Q: What does r2SCAN meta-GGA give for Gd5Ru2O12 in C2/m?
A: The elastic shear modulus is 69 GPa and the modulus of elasticity is 182 GPa.

Task: estimate the r2SCANh result for MgZn3Se4 in P-43m.
Answer: mean atomic volume 24 Å³ per atom

Q: What does r2SCAN+rVV10 give for Ti<sub>7</sub>Mg<sub>2</sub>O<sub>2</sub>N<sub>7</sub> in I4/mmm?
A: The ΔE<sub>f</sub> is -2.2 eV/atom.

Q: What does r2SCAN meta-GGA give for Al<sub>2</sub>Ac in P6/mmm (elements: metals) (remark: another defect is cheaper)?
A: The formation energy of the most stable exchange antisite pair is 4.43 eV.

Q: What does the study of doping limits (r2SCAN+rVV10, against HSE06's band edges) give for Tl2Hf2O5 in P-1?
A: The p-type pinning level E<sub>pin</sub> − E<sub>VBM</sub> is 0.89 eV and the n-type doping limit below the CBM is 1.16 eV.

Q: What does r2SCAN+U+rVV10 give for the (010) face of CuO in P2<sub>1</sub>/c?
A: The E<sub>surf</sub> is 1.3 J m-2.

Q: What does r2SCAN meta-GGA give for the (0001) face of RuCo<sub>3</sub> in P-6m2?
A: The E<sub>surf</sub> is 2.2 J m-2.

Q: What does r2SCAN meta-GGA give for CdSr<sub>23</sub>Si<sub>8</sub>O<sub>40</sub> in P4?
A: The ΔE<sub>f</sub> is -3.2 eV/atom.

Q: What does HSE06 hybrid DFT give for HfMgKF<sub>7</sub> in Cmcm?
A: The calculated direct band gap is 9.24 eV.

Q: What does r2SCAN meta-GGA give for Hf<sub>2</sub>Y<sub>3</sub>Ge<sub>3</sub> in P6<sub>3</sub>/mcm?
A: The calculated density is 7.85 g/cm³, the E<sub>hull</sub> (compound itself excluded from the hull) is 86 meV atom⁻¹, the crystal binding energy relative to isolated atoms is 5.38 eV/atom and the total DOS at the Fermi energy is 0.73 per eV per atom.

Task: estimate the r2SCAN meta-GGA result for BiPt<sub>5</sub>Y<sub>10</sub> in P4/nbm (remark: the magnetic order is undecided).
Answer: maximum local magnetic moment 0.06 Bohr magnetons, magnetisation μ<sub>0M</sub> 0.03 T and magnitude of the spin polarization at the Fermi level 1 %

Task: estimate the r2SCAN meta-GGA result for Sn<sub>11</sub>Co<sub>6</sub>Ni<sub>2</sub>Bi<sub>2</sub>Te<sub>11</sub> in P-1 (remark: the magnetic order is undecided).
Answer: net magnetic moment μ 0.0 Bohr magnetons per atom

Q: What does the study of doping limits (r2SCAN+rVV10, against HSE06's band edges) give for Cu<sub>2</sub>SiTe<sub>3</sub> in Cc?
A: The p-type pinning level E<sub>pin</sub> − E<sub>VBM</sub> is -0.73 eV and the n-type doping limit below the CBM is 0.63 eV.

Task: estimate the r2SCAN meta-GGA result for ErCu4Ag in F-43m.
Answer: elastic shear modulus 44 GPa and modulus of elasticity 119 GPa

Q: What does a fit to the RPA's screening (on r2SCAN's bands) give for OsTeS in P2<sub>1</sub>3?
A: The screening parameter μ is 1.42 Å⁻¹.

Q: What does the study of doping limits (r2SCAN, against HSE06's band edges) give for Cs<sub>3</sub>BP<sub>2</sub> in C2/c?
A: The p-type pinning level E<sub>pin</sub> − E<sub>VBM</sub> is 0.14 eV and the n-type doping limit below the CBM is -0.08 eV.

Q: What does r2SCAN meta-GGA give for interstitial He in Ca2Ta3C5 in P2/m?
A: The single-atom helium binding energy in the host is -0.72 eV, the volume occupied by a single inserted He atom is 3.2 Å3 and the net cell magnetic moment change ΔM for one added He atom is 0.00 Bohr magnetons.

Q: What does r2SCAN meta-GGA give for W9Si18N36F in P-6m2?
A: The ΔE<sub>f</sub> is -1.1 eV/atom.

Q: What does r2SCAN+rVV10 give for Li<sub>2</sub>H<sub>4</sub>TeO<sub>6</sub> in C2/m?
A: The calculated VBM–CBM gap is 4.0 eV.

Task: estimate the r2SCAN+rVV10 result for the (10-10) surface of La5Sn3Se in P63/mcm.
Answer: E<sub>surf</sub> 1.1 J m-2

Task: estimate the r2SCAN meta-GGA result for Ni<sub>2</sub>MgEr<sub>2</sub> in R-3.
Answer: ΔE<sub>f</sub> -0.3 eV/atom

Q: What does derived from HSE06, and from the study of self-trapping (r2SCAN, with the carrier's self-interaction removed), with any spin-orbit correction give for Mg<sub>3</sub>Si<sub>2</sub>S<sub>6</sub> in P-31c?
A: The calculated energy gap, corrected for any spin-orbit coupling, minus the depth of the self-trapped hole (STH) state measured from the VBM is 2.99 eV.

Q: What does r2SCAN meta-GGA give for PaScRa<sub>2</sub>O<sub>6</sub> in Fm-3m?
A: The net magnetic moment μ is 0.0 Bohr magnetons per atom.

Q: What does HSE06 hybrid DFT give for Cr<sub>3</sub>In<sub>2</sub>O<sub>12</sub> in Ia-3d?
A: The calculated direct band gap is 3.68 eV.

Q: What does r2SCAN meta-GGA give for Pt<sub>2</sub>Ge in P6<sub>3</sub>/mmc?
A: The ΔE<sub>f</sub> is -0.3 eV/atom.

Task: estimate the r2SCAN+U result for Ba6Cm2Mo3O18 in R-3 (remark: the magnetic order is undecided).
Answer: maximum local magnetic moment 6.19 Bohr magnetons, magnetisation μ<sub>0M</sub> 0.37 T and energy by which FM order is favored over the best competing order 0.0 meV per magnetic atom

Q: What does HSE06 hybrid DFT give for ordered GeTe<sub>0.5</sub>S<sub>0.5</sub> in Pmc2<sub>1</sub>?
A: The calculated direct band gap is 1.19 eV and the calculated band gap with SOC is 1.05 eV.

Measurements on TaFeO4 (P42/mnm) find an ordered moment of 2.96 μB (for Fe, 77 K).
Task: estimate the r2SCAN+U result for TaFeO<sub>4</sub> in I4<sub>1</sub>md.
Answer: maximum local magnetic moment 4.00 Bohr magnetons, magnetisation μ<sub>0M</sub> 0.00 T and energy by which FM order is favored over the best competing order -86 meV per magnetic atom

Q: What does r2SCAN meta-GGA give for HfPd2Au in I4/mmm?
A: The net magnetic moment μ is 0.0 Bohr magnetons per atom.

Task: estimate the r2SCANh result for CdSe<sub>2</sub> in Pbca.
Answer: calculated VBM–CBM gap 1.3 eV

Q: What does r2SCAN+rVV10 give for MoPo<sub>2</sub>O<sub>7</sub> in Pmn2<sub>1</sub>?
A: The ΔE<sub>f</sub> is -1.5 eV/atom.

Task: estimate the r2SCAN meta-GGA result for KNb4O4N in P4/mmm.
Answer: mean atomic volume 14 Å³ per atom